Calculated properties

- hexagonal B₂Ru₃Y (P6/mmm, hexagonal), (0001)-oriented surface, outermost layer 3 Ru, subsurface YB₂ and, on the other side, outermost layer YB₂, subsurface 3 Ru: DFT (r2SCAN) surface energy averaged over both terminations 2.68 J m⁻², half the trace of the mean surface stress tensor (tensile positive) -0.5 N/m
- monoclinic Cu₂HfSTe₂ (C2/m, monoclinic), Al dopant on a Hf site, in the growth that favours it most: r2SCAN with HSE06 band edges defect formation enthalpy with the Fermi energy at midgap 0.72 eV